Simulation summary

With r2SCAN+rVV10, we obtain for the (112̄0) O3-type sodium chromium disulfide surface (5.3 Å thick film) (remark: doubtful: it includes the strain energy of another functional's geometry) a surface formation energy of 1.21 J m-2.
Calculations on the (111) δ-titanium hydride surface (7.7 Å thick film) with DFT-LDA (remark: doubtful: it includes the strain energy of another functional's geometry) yield a surface formation energy of 1.85 J m-2.